First-principles data

With r²SCAN, we obtain for Na3LiH4 [Pm-3m] a ρ of 1.323 g/cc, a mean nearest-neighbor separation of 2.324 Å, a unit-cell parameter a of 4.647 Å, a mean separation ⟨d⟩ between sodium and its 6 closest neighbors of 2.324 Å and a mean separation ⟨d⟩ between lithium and its 6 closest neighbors of 2.324 Å.
With GGA-PBEsol, we obtain for Rb4Cl3F [Pm-3m] a ρ of 2.975 g/cc, a mean nearest-neighbor separation of 3.194 Å, a unit-cell parameter a of 6.389 Å, a mean separation ⟨d⟩ between fluorine and its 6 closest neighbors of 3.194 Å and a mean separation ⟨d⟩ between chlorine and its 6 closest neighbors of 3.194 Å.
Calculations on ordered AsSbSe1.25S0.25Te1.5 [P-1] with PBE+D3(BJ) yield a ρ of 6.149 g/cc, a mean nearest-neighbor separation of 2.750 Å, a unit-cell parameter a of 8.046 Å, a lattice parameter b of 8.066 Å, a unit-cell edge length c of 9.774 Å and a mean separation ⟨d⟩ between sulfur and its 3 closest neighbors of 2.829 Å.
Calculations on ordered Ta0.5Nb0.5Te2.5Se1.5 [P1] with GGA-PBEsol yield a ρ of 7.283 g/cc, a mean nearest-neighbor separation of 2.739 Å, a unit-cell parameter a of 6.211 Å, a lattice parameter b of 6.365 Å, a unit-cell edge length c of 6.627 Å and a mean separation ⟨d⟩ between tellurium and its 5 closest neighbors of 2.992 Å.
Calculations on Rb2FCl [P4/mbm] with GGA-PBE yield a ρ of 3.227 g/cc, a mean nearest-neighbor separation of 2.925 Å, a unit-cell parameter a of 7.786 Å, a unit-cell edge length c of 3.827 Å and a mean separation ⟨d⟩ between chlorine and its 14 closest neighbors of 3.625 Å.
Calculations on ordered CaZr0.5Ti0.5O3 [C2/m] with GGA-PBE yield a ρ of 4.215 g/cc, a mean nearest-neighbor separation of 2.064 Å, a unit-cell parameter a of 9.612 Å, a lattice parameter b of 5.635 Å, a unit-cell edge length c of 5.594 Å and a β (conventional cell) of 125.0 °.
Calculations on ordered Na0.5Li0.5H2OCl [Cmcm] with GGA-PBE yield a ρ of 1.730 g/cc, a mean nearest-neighbor separation of 1.477 Å, a unit-cell parameter a of 7.965 Å, a lattice parameter b of 8.059 Å, a unit-cell edge length c of 8.188 Å and a mean separation ⟨d⟩ between lithium and its 2 closest neighbors of 2.013 Å.
With GGA-PBE, we obtain for ordered K0.5Na0.5LaTi2O6 [Imm2] a ρ of 4.950 g/cc, a mean nearest-neighbor separation of 2.059 Å, a unit-cell parameter a of 5.548 Å, a lattice parameter b of 15.72 Å, a unit-cell edge length c of 5.566 Å and a mean separation ⟨d⟩ between potassium and its 12 closest neighbors of 2.855 Å.
Calculations on Sr2PbMgNb2O9 [P-3m1] with GGA-PBE yield a ρ of 6.153 g/cc, a mean nearest-neighbor separation of 2.148 Å, a unit-cell parameter a of 5.723 Å, a unit-cell edge length c of 7.008 Å, a mean separation ⟨d⟩ between strontium and its 12 closest neighbors of 2.861 Å and a mean separation ⟨d⟩ between lead and its 12 closest neighbors of 2.864 Å.
Calculations on Sc3Hf2ZrFeTe2 [Amm2] with GGA-PBE yield a ρ of 7.771 g/cc, a mean nearest-neighbor separation of 2.809 Å, a unit-cell parameter a of 3.627 Å, a lattice parameter b of 13.34 Å, a unit-cell edge length c of 7.900 Å and a mean separation ⟨d⟩ between zirconium and its 2 closest neighbors of 2.990 Å.
Calculations on ordered Al0.5InGa0.5O3 [R3] with GGA-PBE yield a ρ of 6.353 g/cc, a mean nearest-neighbor separation of 1.976 Å, a unit-cell parameter a of 5.265 Å, a unit-cell edge length c of 13.80 Å, a mean separation ⟨d⟩ between indium and its 6 closest neighbors of 2.209 Å and a mean separation ⟨d⟩ between gallium and its 6 closest neighbors of 2.053 Å.
With GGA-PBEsol, we obtain for SiGe2C5 [I-42m] a ρ of 4.974 g/cc, a mean nearest-neighbor separation of 1.734 Å, a unit-cell parameter a of 4.275 Å, a unit-cell edge length c of 8.526 Å, a mean separation ⟨d⟩ between silicon and its 4 closest neighbors of 1.940 Å and a mean separation ⟨d⟩ between carbon and its 4 closest neighbors of 1.809 Å.
With GGA-PBEsol, we obtain for InGa2N3 [Cmc21] a ρ of 6.516 g/cc, a mean nearest-neighbor separation of 1.982 Å, a unit-cell parameter a of 9.906 Å, a lattice parameter b of 5.714 Å, a unit-cell edge length c of 5.336 Å and a mean separation ⟨d⟩ between gallium and its 4 closest neighbors of 1.951 Å.
With GGA-PBE, we obtain for AlIn3 [I4/mmm] a ρ of 6.162 g/cc, a mean nearest-neighbor separation of 3.248 Å, a unit-cell parameter a of 4.756 Å, a unit-cell edge length c of 8.849 Å, a mean separation ⟨d⟩ between indium and its 12 closest neighbors of 3.286 Å and a mean separation ⟨d⟩ between aluminum and its 12 closest neighbors of 3.286 Å.
With r²SCAN, we obtain for Al6O [R-3m] a ρ of 1.966 g/cc, a mean nearest-neighbor separation of 2.120 Å, a unit-cell parameter a of 7.371 Å, a unit-cell edge length c of 19.16 Å and an average Al nearest-neighbor distance of 2.173 Å.
Calculations on TaFe3 [Fm-3m] with GGA-PBEsol yield a ρ of 11.76 g/cc, a mean nearest-neighbor separation of 2.519 Å, a unit-cell parameter a of 5.817 Å, a mean separation ⟨d⟩ between tantalum and its 8 closest neighbors of 2.519 Å and a mean separation ⟨d⟩ between iron and its 8 closest neighbors of 2.519 Å.
Calculations on NaPb2ReO6 [Fm-3m] with GGA-PBEsol yield a ρ of 8.926 g/cc, a mean nearest-neighbor separation of 2.110 Å, a unit-cell parameter a of 8.120 Å and a mean separation ⟨d⟩ between lead and its 12 closest neighbors of 2.875 Å.
With GGA-PBE, we obtain for ordered Na0.5Li0.5Ta0.5Nb0.5O3 [R3] a ρ of 5.682 g/cc, a mean nearest-neighbor separation of 1.983 Å, a unit-cell parameter a of 5.389 Å, a unit-cell edge length c of 13.94 Å, a mean separation ⟨d⟩ between lithium and its 6 closest neighbors of 2.239 Å and a mean separation ⟨d⟩ between sodium and its 6 closest neighbors of 2.434 Å.
Calculations on SnSi5GeC5 [Cm] with GGA-PBEsol yield a ρ of 4.277 g/cc, a mean nearest-neighbor separation of 1.947 Å, a unit-cell parameter a of 11.00 Å, a lattice parameter b of 3.233 Å, a unit-cell edge length c of 9.467 Å and a β (conventional cell) of 115.4 °.
Calculations on ordered Sn0.25Ge0.75 [Fmm2] with GGA-PBEsol yield a ρ of 5.147 g/cc, a mean nearest-neighbor separation of 2.515 Å, a unit-cell parameter a of 4.163 Å, a lattice parameter b of 9.974 Å, a unit-cell edge length c of 10.46 Å and a mean separation ⟨d⟩ between germanium and its 4 closest neighbors of 2.537 Å.
With GGA-PBE, we obtain for HfZrTiSiO8 [I-4m2] a ρ of 5.573 g/cc, a mean nearest-neighbor separation of 1.795 Å, a unit-cell parameter a of 6.739 Å, a unit-cell edge length c of 6.214 Å, a mean separation ⟨d⟩ between hafnium and its 4 closest neighbors of 2.179 Å and a mean separation ⟨d⟩ between zirconium and its 4 closest neighbors of 2.100 Å.
With GGA-PBEsol, we obtain for La2PtO4 [I4/mmm] a ρ of 8.722 g/cc, a mean nearest-neighbor separation of 2.215 Å and a mean separation ⟨d⟩ between platinum and its 4 closest neighbors of 2.017 Å.
Calculations on CsRbPdHgI6 [I-4m2] with GGA-PBE yield a ρ of 4.838 g/cc, a mean nearest-neighbor separation of 2.998 Å, a unit-cell parameter a of 8.624 Å, a unit-cell edge length c of 11.88 Å, a mean separation ⟨d⟩ between cesium and its 12 closest neighbors of 4.289 Å and a mean separation ⟨d⟩ between rubidium and its 12 closest neighbors of 4.289 Å.
Calculations on Cs2H6SnO6 [R-3] with GGA-PBE yield a ρ of 3.957 g/cc, a mean nearest-neighbor separation of 1.326 Å, a unit-cell parameter a of 7.431 Å and a mean separation ⟨d⟩ between cesium and its 6 closest neighbors of 3.010 Å.
With GGA-PBEsol, we obtain for ScLaBiFeO6 [R3] (remark: not the ground state) a ρ of 7.091 g/cc, a mean nearest-neighbor separation of 2.071 Å, a unit-cell parameter a of 5.652 Å, a unit-cell edge length c of 13.83 Å, a mean separation ⟨d⟩ between bismuth and its 6 closest neighbors of 2.381 Å and a mean separation ⟨d⟩ between lanthanum and its 6 closest neighbors of 2.491 Å.
With GGA-PBEsol, we obtain for TiNi4As2 [P42/mnm] a ρ of 8.201 g/cc, a mean nearest-neighbor separation of 2.364 Å, a unit-cell parameter a of 6.868 Å, a unit-cell edge length c of 3.713 Å and a mean separation ⟨d⟩ between titanium and its 18 closest neighbors of 2.963 Å.
With r²SCAN, we obtain for HfZrCSi [Pmc21] a ρ of 8.946 g/cc, a mean nearest-neighbor separation of 2.355 Å, a unit-cell parameter a of 3.399 Å, a lattice parameter b of 5.033 Å, a unit-cell edge length c of 6.724 Å and a mean separation ⟨d⟩ between zirconium and its 7 closest neighbors of 2.612 Å.
With GGA-PBEsol, we obtain for ordered Si0.5Ge2.5N4 [I-4] a ρ of 5.434 g/cc, a mean nearest-neighbor separation of 1.806 Å, a unit-cell parameter a of 6.770 Å, a unit-cell edge length c of 6.711 Å, a mean separation ⟨d⟩ between silicon and its 4 closest neighbors of 1.756 Å and a mean separation ⟨d⟩ between germanium and its 4 closest neighbors of 1.845 Å.
Measurements on ZnAl2O4 (Fd-3m) find a density of 4.6 g/cm³ (gahnite, single crystal) and a = 8.12 Å (gahnite, spinel). With LDA, we obtain for zinc aluminate spinel a ρ of 4.747 g/cc, a mean nearest-neighbor separation of 1.902 Å, a unit-cell parameter a of 8.006 Å and a mean separation ⟨d⟩ between zinc and its 4 closest neighbors of 1.924 Å.
With GGA-PBEsol, we obtain for ordered CsPbBr0.5Cl2.5 [I4/mmm] a ρ of 4.295 g/cc, a mean nearest-neighbor separation of 3.053 Å, a unit-cell parameter a of 7.937 Å, a unit-cell edge length c of 11.51 Å, a mean separation ⟨d⟩ between bromine and its 2 closest neighbors of 2.939 Å and a mean separation ⟨d⟩ between chlorine and its 2 closest neighbors of 2.808 Å.
With LDA, we obtain for ordered BiSbSe0.25S0.25Te2.5 [P1] a ρ of 7.362 g/cc, a mean nearest-neighbor separation of 2.925 Å, a unit-cell parameter a of 8.455 Å, a lattice parameter b of 8.458 Å, a unit-cell edge length c of 10.15 Å and a mean separation ⟨d⟩ between selenium and its 3 closest neighbors of 2.836 Å.
Calculations on Ga2ScAlSe6 [R3] with GGA-PBE yield a ρ of 5.030 g/cc, a mean nearest-neighbor separation of 2.565 Å, a unit-cell parameter a of 6.613 Å, a unit-cell edge length c of 17.92 Å, a mean separation ⟨d⟩ between aluminum and its 6 closest neighbors of 2.575 Å and a mean separation ⟨d⟩ between scandium and its 6 closest neighbors of 2.698 Å.